{"compound": "the aqueous equilibrium [B(C2H4NO2)(OH)2] + H2O ⇌ [B(C2H4NO2)(OH)3]⁻ + H⁺", "system": "ligand, in any protonation state: glycinate", "method": "ωB97M-V/SMD//B3LYP-D4 with no outer waters and a literature proton hydration energy", "remark": "this method missed its lab check; the method's mean absolute error on like measurements is 4.1 log units", "pKa at 25 °C": 10.8, "standard Gibbs energy of reaction at 25 °C [kJ/mol]": 61.7}
{"compound": "Rh_1 on Mo(211)", "method": "transition-state theory on r²SCAN+rVV10", "remark": "this method missed its lab check on barriers; the program warned about an electronic state; the slab's magnetism may be an artefact; the prefactor is assumed, and may be tenfold off", "rate per path of exchange with a surface atom (25 °C) [s⁻¹]": 2.8e-14, "rate per path of exchange with a surface atom (100 °C) [s⁻¹]": 4.4e-09, "rate per path of exchange with a surface atom (250 °C) [s⁻¹]": 0.0037, "rate per path of exchange with a surface atom (400 °C) [s⁻¹]": 7.1}
{"compound": "OH-terminated amorphous Al2O3 (7.2 OH nm⁻²)", "system": "O atom (bonded to H and P; accepting an H bond from O, donating an H bond to O) of intact adsorbed BuPO3H2, surface coverage 0.45 nm⁻²", "method": "HSE06 ΔSCF on r²SCAN+rVV10 geometries", "remark": "its lab check passed, but had no case like this; one small patch, and a learned potential made the glass; the surface is metastable, as it has a lower form", "core-level O 1s binding energy (from the vacuum level of the adsorbate-free surface, calibrated to one measured line) [eV]": 538.42, "core-level O 1s binding-energy shift (relative to the substrate's own line) [eV]": 2.43}
{"compound": "monoclinic HfO2", "space_group": "P21/c", "system": "Ti on Hf's site next to Y on Hf's site, charge 0, spin 1/2, about C1 symmetry, nucleus: O with 1 Ti at 1.87 Å, 1 Hf at 2.13 Å and 1 Y at 2.46 Å, 2.26 Å from the atom with the most spin", "method": "r²SCAN on HSE06 geometries", "remark": "a lower, rearranged state exists", "quadrupole coupling eQVzz/h of ¹⁷O [MHz]": -4.17, "net spin on the atom (in its Voronoi cell) [electrons]": 0.277}
{"compound": "amorphous Ni30Al45C25 (a-Ni30Al45C25)", "system": "formed by rapid cooling of the melt", "method": "DFT-PBEsol", "remark": "some light atoms bonded to each other; not fully relaxed; a learned potential made the glass", "typical distance from C to the nearest C [Å]": 1.40, "typical distance from C to the nearest Ni [Å]": 1.99, "typical distance from C to the nearest Al [Å]": 2.04, "typical distance from Ni to the nearest Ni [Å]": 2.51, "typical distance from Ni to the nearest Al [Å]": 2.38, "typical distance from Al to the nearest Al [Å]": 2.69}
{"compound": "aqueous ScF2(H2O)-OSc(OH)2(H2O) + HF2⁻ reaction (Sc–O cleavage, Sc2O3 cluster model)", "system": "explicit solvation by 3 further H2O, 1 mol dm⁻³ etchant, mechanism in which the metal first coordinates the new ligand", "method": "LC-ωPBE-D3(BJ)/SMD//B3LYP-D4", "remark": "this method missed its lab check; includes the metal's uptake of water; the metal may hold too few waters; forms with a further bridge, which can be much lower, were left out", "Gibbs energy of the third intermediate relative to the separated reactants (with the bond whole and a new group other than water on the metal, 25 °C) [kJ/mol]": -103.6, "Gibbs energy of the fourth transition state relative to the separated reactants (Sc-O breaks, 25 °C) [kJ/mol]": -92.1, "Gibbs energy of the product complex relative to the separated reactants (25 °C) [kJ/mol]": -119.0}
{"compound": "zircon-type ZrSiO4", "system": "(V_O–N_O) defect complex, charge 0, spin 1/2, about Cs symmetry, nucleus: O with 1 Si at 1.63 Å and 2 Zr at 2.13 to 2.26 Å, 1.63 Å from the atom with the most spin, mean of 2 alike", "method": "hybrid DFT (HSE06)", "remark": "this charge is never the stable one", "principal ¹⁷O hyperfine value (smallest in size) [MHz]": -17.1, "principal ¹⁷O hyperfine value (middle in size) [MHz]": -17.6, "principal ¹⁷O hyperfine value (largest in size) [MHz]": -37.3, "core-polarization part of the isotropic ¹⁷O hyperfine coupling [MHz]": 5.03}
{"compound": "SiH3SiH2SiH2 adsorbed on Si-terminated CoSi2(111) precovered with 1.3 iPr-amd per nm²", "system": "1.49 nm² cell, iPr-amd: N,N'-diisopropylacetamidinate", "method": "rev-vdW-DF2", "remark": "this method missed its lab check on clean surfaces; a pose with a barely broken bond is lower; an adsorbed state may be short-lived; the clean surface was searched harder than the layer; the clean surface's cell may differ in width", "change in adsorption energy from the clean surface (positive if weaker) [eV]": 0.19}
{"compound": "cubic diamond (carbon)", "system": "(N_C–Mg_C) defect complex, q = +1, S = 1, approx. C3v", "method": "DD-PBE0 on HSE06 geometries", "remark": "such values missed their lab check; not corrected for spin contamination", "zero-field splitting D (spin-spin part only) [MHz]": 2150, "size of the zero-field splitting E (spin-spin part only) [MHz]": 0.00}
{"compound": "Ga at the coincidence interface of Mo(110) with TiN(001)", "system": "one solute atom per 0.84 nm², matched at 12:10 surface cells, rotated by 26.2°, TiN strained by -1.9% and -4.1%", "method": "DFT (r2SCAN)", "remark": "not checked against measurements; an idealized interface, with no sites tried inside the TiN; the fracture surfaces are metastable", "free-surface segregation energy from a substitutional site in bulk Mo (negative if bound) (solute on the Mo fracture surface) [eV]": -2.47}
{"compound": "HfF4(100) with one added HfF4 unit", "system": "reaction Hf* + 4 F* + 2 SiH4(g) → HfH2F2(g) + 2 SiH3F(g) at the added Hf atom (originally bonded to 6 F), 1.52 nm² cell", "method": "r²SCAN+rVV10", "remark": "this method missed its lab check on which materials etch", "overall reaction energy per atom removed [eV]": 4.31}
{"compound": "SiC (silicon carbide)", "space_group": "F-43m", "system": "chromium on the silicon sublattice at the Si-core Lomer dislocation, Burgers vector 1/2⟨110⟩, line along ⟨110⟩, glide plane (001), core structure: 5/7 ring, one defect per 12.3 Å of line", "method": "dielectric-dependent r²SCAN hybrid on r²SCAN geometries", "remark": "the same calculation in r2SCAN missed its lab check in Si; the crystal between the cell's cores is strongly sheared", "binding energy to the dislocation (positive if they attract, charge 0) [eV]": 0.75}
{"compound": "YAG (Y3Al5O12)", "space_group": "Ia-3d", "system": "interstitial Cl", "method": "G₀W₀@r²SCAN + r²SCAN relaxation energies", "remark": "a lower state may be missing; an unsure finite-size correction; a charge may not be stable; the host's gap may be too narrow; the guest may have taken a host atom's site; not converged with the cell's size; not checked against measurements", "transition level above valence band (+3/+2) [eV]": 1.61}
{"compound": "Ni(tmeda)Cl adsorbed on Ni/Si-terminated NiSi(010) (axes b < a < c)", "system": "tmeda: tetramethylethylenediamine", "method": "rev-vdW-DF2", "remark": "this method missed its lab check", "formation energy (against Ni(s), CH4(g), NH3(g), HCl(g) and H2(g)) [eV]": 2.76}
{"compound": "bare wurtzite ZnO(10-10)", "system": "ordered monolayer of the phosphonic acid C6H2F5O3P (R-PO(OH)2 → RPO3H* + H*, R = pentafluorophenyl, H* on a surface anion), 2.98 molecules per nm², 1 per cell", "method": "BEEF-vdW on rev-vdW-DF2 geometries", "remark": "not checked against measurements", "reaction energy per molecule (from the uncoated surface and the gas, negative if favourable) [eV]": -3.27}
{"compound": "Si(SiH3)3–Br + HF reaction in water (Si–Br cleavage, cluster model of Si following a halogen etch)", "system": "with 4 extra explicit water molecules and 1 M etchant, via an associative route", "method": "LC-ωPBE-D3(BJ)/SMD//B3LYP-D4", "remark": "this method missed its lab check; the change with temperature is unreliable; rough, as its top isn't a saddle", "log10 of the Eyring rate per bond in s⁻¹ (80 °C, 1 mol/L of etchant)": 6.6}